First-principles data

Formula	Symmetry	Case	Functional	Result
CdZn3Se4	P-43m	(001)-plane biaxial strain: +1.6%	GLLB-SC	directional harmonic mean hole mass ⟨1/mh*⟩⁻¹ 0.268 m_0
InGaO3	R-3	+1.6% biaxial strain in the (0001) plane, other dimensions held	GGA-PBEsol	directional harmonic mean hole mass ⟨1/mh*⟩⁻¹ 2.231 m_0; E(ε) − E(0) 7.748 meV atom⁻¹; average of the two in-plane principal stresses (tension taken as positive) 7.137 GPa